Computed values

PBEsol ΔSCF on r2SCAN geometries predicts that Pb on Zn's site in zinc-blende ZnS (space group F-43m) (charge 0, atom: S with 3 Zn at 2.31 Å and 1 Pb at 2.74 Å, 2.7 Å from the defect) (remark: such values missed their lab check, which had only other elements) has a S 2p XPS chemical shift relative to the defect-free host of -0.49 eV.